DFT results

SCAN gives B2 NiGa (at the lattice parameters of NiAl) a calculated band gap E_g of 0.00 eV.
PET-OMAD-S (machine-learned potential) predicts that half-Heusler TiIrSb has a polycrystalline longitudinal elastic wave velocity v_l of 4.762 km s⁻¹, a speed of sound (shear waves, polycrystal) of 2.072 km s⁻¹ and a Debye temperature Θ_D from the average sound velocity of 260.7 K.
vdW-DF-C09 gives AlPSe4 (I-4) a softest optical mode frequency at q = 0 (negative if unstable) of 64.10 1/cm.
AM05 predicts that HfTa2C3 (P-3m1) has a N(E) within ~0.2 eV of E_F of 0.265 states/eV per atom.